First-principles data

compound & symmetry & case & method & result \\
\hline
LaVO$_{4}$ & P4/nbm & electrons & HSE06+SOC & thermoelectric power at 300 K and a carrier density of 1e+18 cm⁻³ -508 uV/K; thermoelectric power at 300 K and a carrier density of 1e+19 cm⁻³ -313 uV/K; thermoelectric power at 300 K and a carrier density of 1e+20 cm⁻³ -145 uV/K; thermoelectric power at 300 K and a carrier density of 1e+21 cm⁻³ -57 uV/K \\
geikielite (MgTiO$_{3}$) & R-3 & - & r2SCAN & centre wavenumber of the strongest Raman band 717 cm⁻¹; percent of the area under the Raman spectrum due to the strongest band 38; Raman efficiency of the strongest peak 370 ×10⁻⁹ per cm per sr; Raman scattering efficiency dS/dΩ summed over all modes 980 ×10⁻⁹ per cm per sr; average high-frequency dielectric constant ε$_{∞}$ 4.38 \\
AgGaGeSe$_{4}$ & I-4 & - & HSE06 & electronic part of the relative permittivity (ε$_{el}$) 7.11; refraction index 2.67; birefringence magnitude 0.017; normal-incidence reflectance below the band gap 0.207; electronic polarizability 27.8 Å³ per formula unit \\
Sr$_{2}$Bi$_{2}$Ti$_{2}$OF$_{2}$ & I4/mmm & - & r2SCAN & √⟨u_c²⟩ of Sr at 298 K 0.111 angstrom; r.m.s. amplitude of thermal vibration of Sr transverse to the c-axis at T = 298 K 0.090 angstrom; √⟨u_c²⟩ of Bi at 298 K 0.078 angstrom; r.m.s. amplitude of thermal vibration of Bi transverse to the c-axis at T = 298 K 0.088 angstrom; √⟨u_c²⟩ of Ti at 298 K 0.091 angstrom; r.m.s. amplitude of thermal vibration of Ti transverse to the c-axis at T = 298 K 0.083 angstrom \\